At the HSE06 ΔSCF on r²SCAN+rVV10 geometries level, an Al atom (in C2H6Al; bonded to 2 C, and to 2 O of the surface) of the adsorbed product of the step O-H* + AlMe3 → O-AlMe2* + CH4 on hydroxylated rutile SnO2(110) with 4.7 terminal and 4.7 bridging OH per nm² (coverage 0.78 per nm²) (remark: its lab check passed, but had no case like this; its calibration, in a metal, may not carry over; the product may have lower forms) shows an Al 2p3/2 binding energy (referenced to the vacuum level of the adsorbate-free surface, calibrated to one measured line) of 78.19 eV.